At the r2SCAN+rVV10 level, the 180° domain wall on (010) in polar orthorhombic (Pca21) Hf0.750Zr0.250O2 (with the tetragonal pattern kept and the polar layers in register, one random arrangement of 216 sites) shows a mean bond length of Hf (inside a domain) of 2.144 Å, a mean bond length of Zr (inside a domain) of 2.157 Å, a mean bond length of Hf (at the wall) of 2.161 Å and a mean bond length of Zr (at the wall) of 2.176 Å. According to scalar-relativistic MP2, an isolated pair of neutral Cr and Pt atoms (lowest electronic state found, head-on collision, by centre-of-mass energy) (remark: not checked against measurements; lacks spin-orbit coupling, which matters here; far from CCSD(T), as second order isn't enough) has a distance of closest approach (at 10 eV) of 1.470 Å. According to DD-PBE0 on HSE06 geometries, Ir on Ga's site in InGaZnO4 in P2/m (Ga and Zn ordered in rows, charge +3, spin 1/2, about Cs symmetry, nucleus: In with 6 O at 2.12 to 2.31 Å, 3.71 Å from the atom with the most spin, mean of 2 alike) (remark: the sign means little, as η is near 1) has a quadrupole coupling eQVzz/h of ¹¹⁵In of 169 MHz. At the r2SCAN on HSE06 geometries level, Zn on Si's site in 4H-SiC in P63mc (4H polytype, charge 0, spin 1, on the hexagonal site of Si, about Cs symmetry, nucleus: C with 3 Si at 1.85 to 1.87 Å and 1 Zn at 2.12 Å, with the most spin) (remark: in a test radical the isotropic part was over 25% off the all-electron value) shows an isotropic ¹³C hyperfine coupling a of 30.1 MHz and an axial ¹³C hyperfine coupling b (A∥ = a + 2b) of 18.1 MHz. According to transition-state theory on r2SCAN+rVV10, the reaction O-H* + Ru(chd)(CO)3 → O-Ru(CO)3(chd·H)* (Ru(chd)(CO)3 = tricarbonyl(1,3-cyclohexadiene)ruthenium) at a full inhibitor layer of (dimethylamino)trimethylsilane (bound by SiMe3(NMe2) + H* → SiC3H9* + C2H7N; 2.8 per nm²) on amorphous SiO2 with 4.1 OH per nm² (1.45 nm² cell, gas at 10 Pa) (remark: not checked against measurements; from a constrained structure, not a true saddle; one patch of a glass that a learned potential made; the final products' energy is unknown; the slab has a lower form; with estimated vibrations) has a log10 of the net rate per site in s⁻¹, ignoring competing reactions (150 °C) of -50.2, a log10 of the net rate per site in s⁻¹, ignoring competing reactions (250 °C) of -41.0 and a log10 of the net rate per site in s⁻¹, ignoring competing reactions (350 °C) of -34.7. At the DD-r2SCAN level, the H_i-Si_Y associate in bixbyite Y2O3 (in its lowest form at each charge) (remark: its two charges lie on unlike sites or axes; not checked against measurements) shows a transition level above valence band (+2/0) of 4.34 eV, a pressure coefficient of the transition level's height above the valence band (+2/0) of 32 meV/GPa and a pressure coefficient of the transition level's depth below the conduction band (+2/0) of -3 meV/GPa. According to r2SCAN+rVV10, the reaction MoCl5 → MoCl4* + Cl* at a full inhibitor layer of acetic acid (bound by AcOH → C2H3O2* + ½ H2; 7.2 per nm²) on clean Pt(111) surface (1.67 nm² cell) (remark: not checked against measurements; a surface atom is drawn up, over an unknown barrier; includes a rearrangement of the surface; the inhibitors move aside, over an unknown barrier) has a reaction energy (from the separated reactants to the adsorbed products) of -0.24 eV. According to B3LYP-D4/C-PCM, the first transition state in the aqueous cleavage of the Si-N bond of Si(OSi(OH)3)(OH)2-NHSiH3 (a cluster model of nitride with silica on it) by HF2⁻ (3 further explicit waters, etchant at 1 mol/L, associative path; at this point: Si-F forms) has a Si-N distance (bond to the leaving group) of 1.707 Å, a magnitude of the imaginary frequency of 130 cm-1, a Si-F distance (forming bond) of 2.346 Å and an angle between the forming bond and the bond to the leaving group of 78 degrees. At the RPBE + defect scattering theory level, the point defect Vac_Al in Al2Cu in I4/mcm (remark: not checked against measurements) shows a residual resistivity in the dilute limit (averaged over directions) of 5.99 μΩ cm per at.%. At the r2SCAN+rVV10 level, the reaction Ni* + Cl* + HBr(g) → NiBr* + HCl(g) at a top Ni atom (originally bonded to 5 Cl) on (10-14) surface of NiCl2 (1.44 nm² cell) (remark: not checked against measurements) shows a reaction energy of the ligand's uptake of -0.14 eV. At the TASK on r2SCAN+rVV10 geometries level, 2H-MoTe2 (P63/mmc) substitutionally doped with arsenic to 5.4×10²⁰ cm⁻³ (2.08% of the tellurium sites) (bulk layered crystal, periodic array of neutral dopants, at the undoped r2SCAN+rVV10 lattice, no spin-orbit coupling) (remark: the same calculation in HSE06 missed its lab check) shows a theoretical change in the band gap (undoped host with as many holes in jellium) of 0.003 eV. According to RPBE//rev-vdW-DF2, the surface step Al(C2H5)2* + TaI5* → Al(C2H5)2I* + TaI4* on the aluminum-terminated (110) face of Al3Ta (remark: this method puts whole depositions too far uphill) has a reaction energy (each species adsorbed separately) of -1.42 eV. According to r2SCAN, the N_O-F_O associate in MgO (in its lowest form at each charge) (remark: the supercell may bias an open shell's anisotropy; not checked against measurements) has a lowest principal value of the elastic dipole (positive if it expands the crystal) (charge +1, Fermi level at the valence band top) of 3.0 eV, a middle principal value of the elastic dipole (positive if it expands the crystal) (charge +1, Fermi level at the valence band top) of 5.0 eV and a highest principal value of the elastic dipole (positive if it expands the crystal) (charge +1, Fermi level at the valence band top) of 7.8 eV. At the r2SCAN ΔSCF on HSE06 geometries level, a Zr atom (bonded to 7 O at 2.04 to 2.33 Å; 6.4 Å into the orthorhombic Hf0.5Zr0.5O2 from the interface) in a stack of o-Hf0.5Zr0.5O2(100) on a-Al2O3 (remark: atoms' shifts narrowly missed their lab check; one small model of the interface; the alloy is an ordered stand-in) shows a core-level Zr 3d binding-energy shift (relative to the mean line inside the orthorhombic Hf0.5Zr0.5O2) of 0.03 eV. At the RPBE//rev-vdW-DF2 level, breakdown of SiCl3CH3 already adsorbed on molybdenum (110) into CH3* and SiCl3* (remark: not checked against measurements) shows a reaction energy (each species adsorbed separately) of -1.24 eV. According to rev-vdW-DF2, Mo((CH3)3CN)2(HN(CH3)2)(NH) adsorbed on Mo/N-terminated β-Mo2N(001) has a net Bader charge on the adsorbate of -1.19 e, a work function change on adsorption (one adsorbate per 1.62 nm²) of -1.28 eV and a highest harmonic wavenumber of the adsorbate of 3376 cm-1. At the optB88-vdW//rev-vdW-DF2 level, the reaction 1/2 [RhCl(CO)2]2(g) + 1/2 SiH4(g) → Rh(s) + 1/2 SiCl2(g) + 2 CO(g) + H2(g) (remark: this method missed its lab check, putting depositions too far uphill) shows an electronic reaction energy of 1.50 eV, a reaction free energy with each gas at 1 bar (200 °C) of -0.31 eV, a reaction free energy with each gas at 1 bar (300 °C) of -0.65 eV and a reaction free energy with each gas at 1 bar (400 °C) of -0.98 eV. According to HSE06 on r2SCAN+rVV10 geometries, polar Pca2₁ Hf0.5Zr0.5O2 containing Mg on 3.12% of cation sites together with compensating O-site vacancies on 1.56% of O sites (clamped to the polar phase's (111) plane at +2% biaxial strain, in its own lowest orientation, one quasi-random Zr16Hf15MgO63 cell) (remark: not checked against measurements) has a theoretical band gap (counting any defect levels) of 5.24 eV. At the PBEsol at r2SCAN's lattice level, the C_Si-As_Si associate in Si (charge -1, C3v symmetry) shows a mean distance from C to 3 Si neighbours (for the defect's C, 64-site cell, one k-point) of 1.885 Å. At the ωB97M-V//ωB97X-D3(BJ) level, the dissociation of RuO3F2⁻ into RuO2F2 and O⁻ in the gas phase (remark: not checked against measurements; unsure, as CCSD(T) disagrees; spin-contaminated) shows a dissociation energy at 0 K of 5.09 eV. According to rev-vdW-DF2, the reaction CHCCHCHCC* → CCHCHCC* + CH* on Ru(10-11) has a C-C distance in the transition state (breaking bond) of 1.86 Å, a magnitude of the transition state's imaginary frequency (rigid slab) of 310 cm-1, a net Bader charge on the adsorbate in the transition state of -1.47 e and a zero-point correction to the forward barrier of -0.07 eV. According to ωB97M-V/SMD//B3LYP-D4, the first intermediate in the aqueous cleavage of the Ge-Si bond of Ge(SiH3)(OH)2-SiH3 (a cluster model of SiGe) by HF2⁻ with NH4⁺ (3 further explicit waters, etchant at 1 mol/L, its parts already together, associative path; at this point: adduct) has a Ge-Si Wiberg bond order (bond to the leaving group) of 0.94, an intrinsic atomic orbital charge on the central Ge of 0.87 e, an intrinsic atomic orbital charge on the leaving Si of 0.41 e and a Ge-F Wiberg bond order (new bond) of 0.19. According to LDA on r2SCAN+rVV10 geometries, a capacitor at V = 0 (film: wurtzite Al0.67Sc0.33N (0001), both electrodes: RhAl (001) with Al termination) (8 cation planes thick, ordered alloy with zigzag chains of the rarer cation, CsCl-type RhAl strained to fit the film, abrupt single-domain model) (remark: not checked against measurements; the electrode is strained by up to 5.3%; a band edge may be pinned at the Fermi level) has an out-of-plane electric field in the film (negative if it opposes the polarization) of 5.6 MV/cm. According to HSE06, Ca and Ge co-doped wurtzite GaN (25% and 25% of cation sites, respectively) (stress-free, one quasi-random Ga24Ca12Ge12N48 cell, single domain) (remark: the same calculation in r2SCAN+rVV10 missed its lab check) has a piezoelectric constant d33 of 6.8 pm/V, a piezoelectric constant d31 of -3.0 pm/V, a piezoelectric constant d15 of -2.6 pm/V and a piezoelectric constant d33,f of a clamped film (along c) of 4.29 pm/V.